With r²SCAN ΔSCF on r²SCAN+rVV10 geometries, we obtain for a surface N atom (bonded to H and 2 Si; 0.4 Å below the adsorbate-free surface's top heavy atom; one of 2 alike) beside reacted SiH2(NHtBu)2 (split into C8H19N2Si (on N and Si), H (on Si) and 2 × H (on N)) on beta-Si3N4 (0001) (clean surface) (surface coverage 0.67 nm⁻²) (remark: its lab check passed, but had no case like this; the surface is metastable, as it has a lower form; other products may be lower) a core-level N 1s binding energy (from the vacuum level of the adsorbate-free surface, calibrated to one measured line) of 402.87 eV, a core-level N 1s binding-energy shift (relative to the substrate's own line) of 0.24 eV, an initial-state part of the N 1s shift (relative to the substrate's own line) of -0.19 eV and a final-state (screening) part of the N 1s shift (relative to the substrate's own line) of 0.43 eV.